## bis(1-dimethylamino-2-methyl-2-propoxo)tin adsorbed on α-cristobalite SiO2(101) with 4.9 single silanols per nm², undissociated, 0.61 molecules/nm²
r²SCAN+rVV10 results
remark: partly dissociated, with a bond stretched by over 18%
substrate deformation energy E_def,sub: 0.48 eV
adsorbate strain energy (distortion/interaction analysis): 0.60 eV
E_int between the deformed adsorbate and surface: -2.49 eV
nonlocal dispersion component of E_ads: -0.66 eV

## ZrCl₄ on the bare surface of amorphous InGaZnO₄, undissociated, 0.86 molecules/nm²
r²SCAN+rVV10 results
remark: one small patch, and a learned potential made the glass
shortest Cl(adsorbate)-Ga(surface) bond length: 2.59 angstrom
shortest Cl(adsorbate)-In(surface) bond length: 2.57 angstrom
shortest Cl(adsorbate)-Zn(surface) bond length: 2.30 angstrom
shortest Zr(adsorbate)-O(surface) bond length: 2.01 angstrom
largest adsorption-induced change in Zr-Cl bond length: 0.299 angstrom

## Br/Si(100)-(2×1) (two Br per dimer, one on each atom), one impact of a neutral 25 eV Ar atom, incident along the normal, aimed at a point 0.1 Å from the highest atom, which is Br, on a line that passes 0.10 Å from Br 2.1 Å above the top and 0.70 Å from Si at the top, slab at 0 K, depths below the host's highest atom, negative above it
r²SCAN molecular dynamics results
remark: one trajectory, not a mean
ΔPE at 1.2 fs: -0.01 eV
ΔPE at 7.1 fs: 0.03 eV
ΔPE at 13 fs: 0.69 eV
ΔPE at 19.2 fs: 5.44 eV
ΔPE at 26.8 fs: 17.85 eV
ΔPE at 33.9 fs: 6.75 eV

## the reaction Ru(PF3)5* → Ru(PF3)4* + PF3* on Ru(0001)
harmonic transition-state theory on r²SCAN+rVV10//rev-vdW-DF2 results
remark: the same calculation in rev-vdW-DF2 missed its lab check on barriers; the saddle is mainly another motion than the bond's breaking
log10 of the forward rate constant in s⁻¹ at 200 °C: 9.8
log10 of the forward rate constant in s⁻¹ at 300 °C: 10.0
log10 of the forward rate constant in s⁻¹ at 400 °C: 10.2
log10(k_rev/s⁻¹) at 300 °C, per site at unit coverages: -19.6
log₁₀ of the surface reaction probability per collision from the gas phase at 300 °C: -1.5

## beta-N₄Si₃, substitutional oxygen on the nitrogen site (O_N), charge +1, on the N site with 3 Si at 1.73 Å, atom: N with 3 Si at 1.71 to 1.75 Å, 2.8 Å from the defect
PBEsol ΔSCF on r²SCAN geometries results
remark: such values missed their lab check
N 1s XPS chemical shift vs. the equivalent site in the defect-free crystal: 0.74 eV
N 1s core-level shift with respect to the site-averaged pristine bulk value: 0.83 eV

## amorphous multicomponent oxide with In, Ga and Zn cations in a mole ratio of 2:1:2, O atom (neighbours Ga at 1.80 Å (which has 4 O), Zn at 1.91 Å (4 O), Zn at 1.94 Å (4 O); 3.54 Å from the defect) at an O vacancy (charge +2; the missing O was bonded to 1 In and 3 Zn; nearest metals Zn at 1.8 Å, Zn at 2.7 Å, In at 3.1 Å, Zn at 3.5 Å and Ga at 3.6 Å)
r²SCAN with half a core hole results
remark: such values missed their lab check; a learned potential made the glass; includes a lasting rearrangement of the glass
O K-edge absorption onset shift relative to the same atom without the defect: -0.58 eV
ΔE_centroid (O K-edge XAS, relative to the same atom without the defect): 0.18 eV

## free-standing (111) slab of polar orthorhombic (Pca21) HfO₂ with 4 cation layers, polarization along c, 1 F⁻ adsorbed on the positive surface and 1 O replaced by F on the negative surface per 45 Å² cell
r²SCAN+rVV10 results
remark: not checked against measurements; the k-mesh can miss a band edge
electron affinity from the bulk CBM at the positive polar surface: 2.95 eV
electron affinity χ of the negatively poled surface, referenced to the bulk conduction band minimum: 2.36 eV

## reaction Al(CH3)3(g) + RuO4(g) + 9/2 H2(g) → RuAl(s) + C2H6(g) + CH4(g) + 4 H2O(g)
r²SCAN+rVV10//rev-vdW-DF2 results
remark: this method missed its lab check, putting depositions too far uphill
electronic reaction energy ΔE_r: -9.96 eV
ΔG_rxn (200 °C, each gas at 1 bar): -8.79 eV
ΔG_rxn (300 °C, each gas at 1 bar): -8.73 eV
ΔG_rxn (400 °C, each gas at 1 bar): -8.65 eV

## an adlayer of SiF on W(110), 1.14 nm² cell
RPBE//rev-vdW-DF2 results
average formation energy per adsorbate at a coverage of 12.3 nm⁻², relative to gas-phase HF, SiH₄ and H₂: -1.71 eV

## surface reaction N₂_ads → 2 N_ads at the Al/Co-terminated (110) surface of CoAl
RPBE//rev-vdW-DF2 results
barrier height from the adsorbed reactant to the transition state: 2.55 eV
energy of the activated complex relative to the reactant in the gas phase: 2.05 eV

## NO on Mo(110), simulation cell of 1.12 nm² in the surface plane
r²SCAN+rVV10//rev-vdW-DF2 results
remark: at best metastable in rev-vdW-DF2; lies above a mixture of thinner and denser layers in rev-vdW-DF2
mean adsorption energy (per adsorbate, negative for favorable adsorption) at a surface density of 15.2 nm⁻²: -2.47 eV

## dissociation step *Ir(C₂H₄)Cl₂ → *IrCl₂ + *C₂H₄ on the (111) facet of Ir
harmonic transition-state theory on r²SCAN+rVV10//rev-vdW-DF2 results
remark: the same calculation in rev-vdW-DF2 missed its lab check on barriers
log10 of the forward rate constant in s⁻¹ at 200 °C: 7.8
log10 of the forward rate constant in s⁻¹ at 300 °C: 8.6
log10 of the forward rate constant in s⁻¹ at 400 °C: 9.2